| formula | space group | case | functional | remark | specific surface energy [J/m2] |
|---|---|---|---|---|---|
| monoclinic TaAsO | P21/c | (010) slab, 5.6-Å-thick slab | r2SCAN | - | 0.54 |
| monoclinic TaNbRu2 | P2/m | (100) slab, 9.0-Å-thick slab | PBEsol | - | 2.47 |
| WC-type chromium monocarbide | P-6m2 | (11-20) slab, 5.3-Å-thick slab | PW91 | doubtful: it includes the strain energy of another functional's geometry | 3.47 |
| rhombohedral GaAlPSb | R3m | (11-20) slab, 8.2-Å-thick slab | SevenNet-0 (machine-learned potential) | - | 0.43 |
| monoclinic GeSiO4 | P21 | (001) slab, 7.0-Å-thick slab | PET-OMat-S (machine-learned potential) | - | 1.40 |
| tetragonal WAl4 | I4/m | (110) slab, 9.3-Å-thick slab | PBE | - | 1.59 |
| alpha-ditantalum carbide | - | (10-10) slab, 8.0-Å-thick slab | r2SCAN | - | 3.88 |
| tetragonal Zr2N | P42/mnm | (100) slab, 8.1-Å-thick slab | SevenNet-0 (machine-learned potential) | - | 1.69 |
| HfZrWN3 | Imm2 | (010) surface, 8.9 Å film | LDA | doubtful: it includes the strain energy of another functional's geometry | 1.90 |
| cubic ZnPb | Pm-3m | (110) slab, 10.4-Å-thick slab | MACE-MPA-0 (machine-learned potential) | - | 0.30 |
| CdSe | P63/mmc | (11-20) surface, 8.1 Å film | PET-OMat-S (machine-learned potential) | - | 0.05 |
| TaIrSi | Pnma | (010) surface, 7.6 Å film | optB88-vdW | doubtful: it includes the strain energy of another functional's geometry | 2.96 |